Simulation summary

monoclinic HfO2 (P21/c), vacancy of O next to interstitial H, on the O site with 3 Hf neighbours at a mean 2.08 Å, net spin 1 μB at charge +2 and 0 μB at charge +1, in a metastable form at charge +1 by r²SCAN (remark: one charge is never the lowest (negative U); the pair isn't bound at some charges; this method missed its lab check) => (2+/1+) CTL above the VBM 3.26 eV, (2+/1+) CTL below the CBM 1.33 eV
rhombohedral perovskite LaAlO$_{3}$, lanthanum-site gallium by DD-RSH-CAM (remark: r2SCAN misplaces the host's 4f levels; the carriers may be the host's own; a charge may not be stable; the host's gap may be too wide) => (2+/0) CTL above the VBM 1.26 eV, (2+/0) CTL below the CBM 5.16 eV
Si2CN4 (Aea2), Er on C's site by DD-RSH-CAM (remark: this method missed its lab check; 4f levels left out) => (3+/1+) CTL above the VBM 2.24 eV, (3+/1+) CTL below the CBM 5.22 eV, (1+/0) CTL above the VBM 3.03 eV, (1+/0) CTL below the CBM 4.43 eV
wurtzite CdS (P6$_{3}$mc), cadmium-site barium by DD-RSH-CAM => (1+/0) CTL above the VBM 0.15 eV, (1+/0) CTL below the CBM 2.66 eV
tetragonal HfSiO$_{4}$ (I4$_{1}$/amd), silicon-site phosphorus neighboring hafnium-site yttrium, lowest-energy configuration for each charge state by HSE06 (remark: its two charges lie on unlike sites or axes; not checked against measurements) => (0/2-) CTL above the VBM 6.00 eV, pressure derivative of the (0/-2) level position above the valence-band maximum 24 meV/GPa, d(E$_{C}$ − E$_{T}$)/dp, 0/-2 level 1 meV/GPa
cubic ordered Ga$_{0.75}$Al$_{0.25}$P (P-43m), aluminum-site rhodium, ordered phase of the alloy by r²SCAN with HSE06 band edges (remark: less sure for a partly filled d or f shell; a charge may not be stable) => (1-/2-) CTL above the VBM 2.03 eV, (1-/2-) CTL below the CBM 0.26 eV
rutile SnO$_{2}$ (P4$_{2}$/mnm), tin-site gold, lowest-energy configuration for each charge state by DD-r²SCAN (remark: not checked against measurements) => (1+/0) CTL above the VBM 2.41 eV, pressure derivative of the (+1/0) level position above the valence-band maximum 20 meV/GPa, d(E$_{C}$ − E$_{T}$)/dp, +1/0 level 34 meV/GPa
diamond cubic Si (Fd-3m), Sn on Si's site next to interstitial F, net spin 1 μB at charge 0 and 0 μB at charge -1, in a metastable form at charge 0 by DD-r²SCAN (remark: one charge is never the lowest (negative U)) => (0/1-) CTL above the VBM 0.28 eV, (0/1-) CTL below the CBM 0.87 eV
cubic ordered Ga$_{0.875}$Al$_{0.125}$As (F-43m), aluminum-site strontium, ordered phase of the alloy by DD-RSH-CAM (remark: spin-orbit coupling matters here, and is left out; may be too deep; this method missed its lab check) => (0/1-) CTL above the VBM 0.49 eV, (0/1-) CTL below the CBM 1.22 eV
cubic ordered Ga$_{0.25}$Al$_{0.75}$P (P-43m), interstitial sodium, ordered phase of the alloy by DD-RSH-CAM + a hydrogenic model with r²SCAN's band mass (remark: a lower state may be missing; this method missed its lab check) => (1+/0) CTL above the VBM 2.31 eV, (1+/0) CTL below the CBM 0.15 eV
YAG (Y3Al5O12) (Ia-3d), Au on Y's site by r²SCAN with HSE06 band edges + a polaron self-interaction correction (remark: spin-orbit coupling matters here, and is left out; less sure for a partly filled d or f shell; a charge may not be stable; the host's gap may be too narrow) => (1+/0) CTL above the VBM 1.52 eV, (1+/0) CTL below the CBM 4.73 eV
wurtzite ZnO, zinc-site molybdenum, net spin moment: 0 μB for charge +4, 1 μB for charge +3 by r²SCAN (remark: an unsure charge correction; one charge would lose its carrier to a band; this method missed its lab check) => (4+/3+) CTL above the VBM -0.26 eV, (4+/3+) CTL below the CBM 1.51 eV
orthorhombic ordered Mg$_{0.5}$Zn$_{0.5}$O (Pmc2$_{1}$), zinc-site aluminum, ordered phase of the alloy by DD-RSH-CAM + a hydrogenic model with r²SCAN's band mass (remark: the host's gap may be too wide; this method missed its lab check) => (1+/0) CTL above the VBM 5.65 eV, (1+/0) CTL below the CBM 0.08 eV
wurtzite GaN (P63mc), Fe on Ga's site next to interstitial F, net spin 4 μB at charge 0 and 5 μB at charge -1 by HSE06 (remark: the same atoms are lower as another defect) => (0/1-) CTL above the VBM 0.93 eV, (0/1-) CTL below the CBM 2.28 eV
tetragonal zinc tin oxide Zn$_{2}$SnO$_{4}$ (P4$_{1}$22), oxygen-site arsenic, occupying Wyckoff position 8d, a site with 3 Zn and 1 Sn contacts averaging 2.04 Å by G0W0@r²SCAN + r²SCAN relaxation energies (remark: an unsure finite-size correction; a charge may not be stable; the host's gap may be too narrow; not converged with the cell's size; not checked against measurements) => (3+/2+) CTL above the VBM 2.21 eV
wurtzite AlN (P63mc), Y on Al's site next to Zn on Al's site, in its lowest form at each charge by r²SCAN (remark: its two charges lie on unlike sites or axes; not checked against measurements) => (0/1-) CTL above the VBM 0.73 eV, pressure derivative of the (0/-1) level position above the valence-band maximum 6 meV/GPa, d(E$_{C}$ − E$_{T}$)/dp, 0/-1 level 36 meV/GPa
alpha-MoO3 (Pnma), interstitial W by HSE06 (remark: a lower state may be missing; spin-orbit coupling matters here, and is left out; less sure for a partly filled d or f shell; an unsure finite-size correction; the host's gap is unsure; this method missed its lab check) => (6+/5+) CTL above the VBM 1.44 eV, (6+/5+) CTL below the CBM 2.08 eV
zinc blende BN, interstitial hydrogen, spin state with total moment 1 μB for defect charge 0 and 0 μB for defect charge -1, metastable form of the defect at charge -1 by HSE06 => (0/1-) CTL above the VBM 5.21 eV, (0/1-) CTL below the CBM 0.58 eV
CuAu-I ordered In$_{0.5}$Ga$_{0.5}$As (P-4m2), gallium-site beryllium neighboring an arsenic monovacancy, ordered phase of the alloy, minimum-energy defect configuration at each q by DD-r²SCAN (remark: one charge would lose its carrier to a band; not checked against measurements) => (2+/0) CTL above the VBM -0.04 eV, pressure derivative of the (+2/0) level position above the valence-band maximum -106 meV/GPa, d(E$_{C}$ − E$_{T}$)/dp, +2/0 level 205 meV/GPa
B3 AlP, interstitial platinum by r²SCAN with HSE06 band edges (remark: a lower state may be missing; spin-orbit coupling matters here, and is left out; less sure for a partly filled d or f shell) => (1+/0) CTL above the VBM 0.63 eV, (1+/0) CTL below the CBM 1.65 eV
ceria (CeO$_{2}$), cerium-site scandium, net spin moment: 2 μB for charge +1, 1 μB for charge 0 by HISS (remark: the same atoms are lower as another defect; the host itself traps this carrier about as well; this method missed its lab check) => (1+/0) CTL above the VBM 1.17 eV, (1+/0) CTL below the CBM 3.10 eV
B1 MgO, oxygen-site fluorine neighboring magnesium-site scandium, lowest-energy configuration for each charge state by HSE06 (remark: the pair may not be bound; not checked against measurements) => (2+/1+) CTL above the VBM 5.53 eV, pressure derivative of the (+2/+1) level position above the valence-band maximum -2 meV/GPa, d(E$_{C}$ − E$_{T}$)/dp, +2/+1 level 66 meV/GPa
Si2N2O (Cmc21), Al on Si's site next to F on O's site, in its lowest form at each charge by r²SCAN (remark: the pair may not be bound; not checked against measurements) => (0/2-) CTL above the VBM 4.17 eV, pressure derivative of the (0/-2) level position above the valence-band maximum 8 meV/GPa, d(E$_{C}$ − E$_{T}$)/dp, 0/-2 level 58 meV/GPa
tetragonal ordered In$_{0.5}$Al$_{0.5}$P (P-4m2), aluminum-site sodium by HSE06 (remark: a charge may not be stable) => (4+/2+) CTL above the VBM 0.04 eV, (4+/2+) CTL below the CBM 2.23 eV, (2+/0) CTL above the VBM 0.16 eV, (2+/0) CTL below the CBM 2.10 eV
luzonite Ga3AlAs4 (P-43m), Ti on Ga's site, an ordered alloy by r²SCAN with HSE06 band edges (remark: less sure for a partly filled d or f shell; this method missed its lab check) => (1+/0) CTL above the VBM 0.64 eV, (1+/0) CTL below the CBM 1.03 eV, (0/1-) CTL above the VBM 1.36 eV, (0/1-) CTL below the CBM 0.31 eV
zinc-blende GaP (F-43m), interstitial B by DD-RSH-CAM (remark: a charge may not be stable; a lower state may be missing; this method missed its lab check) => (3+/1+) CTL above the VBM 0.19 eV, (3+/1+) CTL below the CBM 2.12 eV
4H-SiC (P6$_{3}$mc), silicon-site germanium neighboring silicon-site titanium, hk configuration on Si sites, total magnetic moment 0 μ_B for q = 0 and 1 μ_B for q = -1 by DD-r²SCAN (remark: the pair isn't bound at some charges) => (0/1-) CTL above the VBM 3.15 eV, (0/1-) CTL below the CBM 0.36 eV
wurtzite BeO (P6$_{3}$mc), interstitial chromium by r²SCAN with HSE06 band edges (remark: a lower state may be missing; less sure for a partly filled d or f shell; an unsure finite-size correction; the host's gap may be too narrow) => (3+/2+) CTL above the VBM 4.05 eV, (3+/2+) CTL below the CBM 5.51 eV, (2+/1+) CTL above the VBM 5.18 eV, (2+/1+) CTL below the CBM 4.38 eV
Ge4SeS3 (P-1), interstitial Ta, an ordered alloy by DD-RSH-CAM (remark: a lower state may be missing; spin-orbit coupling matters here, and is left out; less sure for a partly filled d or f shell; a charge may not be stable; an unsure finite-size correction; this method missed its lab check) => (5+/4+) CTL above the VBM 0.03 eV, (5+/4+) CTL below the CBM 1.55 eV
α-Al$_{2}$O$_{3}$, aluminum-site rhenium, net spin moment: 1 μB for charge -1, 0 μB for charge -2 by HSE06 => (1-/2-) CTL above the VBM 7.11 eV, (1-/2-) CTL below the CBM 1.00 eV
hexagonal La$_{2}$O$_{3}$ (P-3m1), lanthanum-site germanium neighboring oxygen-site nitrogen, lowest-energy configuration for each charge state by HSE06 (remark: not checked against measurements) => (2+/0) CTL above the VBM 2.05 eV, pressure derivative of the (+2/0) level position above the valence-band maximum -3 meV/GPa, d(E$_{C}$ − E$_{T}$)/dp, +2/0 level 8 meV/GPa
substrate-free 1L 2H-MoTe$_{2}$ containing an intralayer Pt interstitial by HSE06 (remark: such values missed their lab check) => (0/1-) CTL above the VBM 1.20 eV, (0/1-) CTL below the CBM 0.37 eV, ε(0/-1) vs. vacuum -4.02 eV